{"compound": "H at the Σ3 (111) symmetric tilt boundary about [1-10] in bcc W", "system": "interstitial, 5.75 solute atoms per nm²", "method": "r²SCAN", "shortest H-W distance [Å]": 2.00, "Bader charge of the H solute [e]": -0.44, "expansion normal to the boundary, relative to the clean one [Å]": 0.06}